hybrid DFT (HSE06) run on K2NiO2 (I4/mmm), (110) surface, 5.5 Å film finished: calculated bandgap = 4.00 eV
hybrid DFT (HSE06) run on ordered Zr0.5Ti0.5Si0.5Ge0.5 (Pm), (010) surface plane, 9.2 Å thin film finished: work function Φ = 3.71 eV
AM05 run on scheelite-type CaMoO4, (101) surface plane, 14.2 Å thin film finished: ionization potential (IP) = 5.85 eV
DFT-PBEsol run on In5AlAs3Sb3 (Amm2), (110) surface plane, 8.2 Å thin film finished: work function Φ = 4.22 eV
hybrid DFT (HSE06) run on Na2H4NiSe2O10 (P-1), Te substituting for Se, 1 in 4 (remark: doubtful: two programs disagree under PBEsol) finished: substitutional energy = 0.13 eV
r²SCAN+rVV10 run on HfIrRhNi (Pmmm) finished: density of states within about 0.4 eV of the Fermi energy = 0.790 states/eV per atom
DFT (r2SCAN) run on IrCo2Ni (P-6m2), (11-20) surface plane, 7.8 Å thin film finished: ⟨d_NN⟩ = 2.425 Å, film thickness measured between the outermost atomic centers = 6.569 Å, shortest interatomic distance = 2.342 Å
DFT (r2SCAN) run on ordered In0.25Ga0.75Se, germanium atom occupying a gallium lattice site (site 3 of 3) in a sheet, 1-in-12 replacement (remark: doubtful) finished: substitutional energy = 1.92 eV
hybrid DFT (HSE06) run on CdHg3Te4 (P-4m2), neutral Te vacancy (next to 2 Cd and 2 Hg), 32-atom cell, from the pure elements (remark: doubtful: it includes the strain energy of another functional's geometry) finished: ΔE_f = 2.42 eV
hybrid DFT (HSE06) run on Pt5NiCu4 (P4/mmm) finished: calculated bandgap = 0.00 eV
DFT (r2SCAN) run on AuAg4 (I4/mmm), (110) surface, 6.1 Å film (remark: doubtful) finished: density of states within about 0.2 eV of the Fermi energy = 0.316 states/eV per atom
r²SCAN+SOC run on Nb2B3 (Cmcm), (001) surface plane, 7.8 Å thin film finished: work function Φ = 4.11 eV